CeZr2GeO8 (space group #121) was studied in r²SCAN, where its enthalpy of formation equals -3.23 eV/atom.
Within r²SCAN, Ag7ZnGa2Sn2 (space group #65) is found to have an enthalpy of formation of 0.08 eV/atom.
Ba2CoZn4 (space group #139) was studied in r²SCAN, where its density of electronic states at ε_F equals 0.40 per eV per atom.
Within r²SCAN, Sr2PdPt4As3 (space group #115) is found to have a V_zz at the Sr nucleus of 0.65 ×10²¹ V/m², an EFG asymmetry parameter η at the Sr site of 0.93, a Sr quadrupolar coupling constant C_Q (absolute value) of 4.80 MHz and a maximum strontium nuclear quadrupole resonance (NQR) frequency of 0.741 MHz.
TlIn2NpCl6 (space group C2/m) was studied in r²SCAN+rVV10, where its electron effective mass at 6° from the a axis equals 0.84 m_0, its electron effective mass m_e* along the b direction equals 1.4 m_0 and its effective mass of electrons at an angle of 6° to the normal of the ab plane equals 5.6 m_0.
Within r²SCAN+U, Rb4U3NbO12 (space group Im-3m) is found to have an average electron effective mass of 4.70 m_0.
GeTe2 (space group I-42d) was studied in r²SCAN+rVV10, where its energy separation between the two highest valence bands equals 0.24 eV.
Within r²SCAN, SrZn2Al (space group Pnma) is found to have a perceptual lightness L* of 79, a CIELAB a* of 1, a CIELAB yellow-blue coordinate b* of -1 and a CIELAB chroma C* of 1.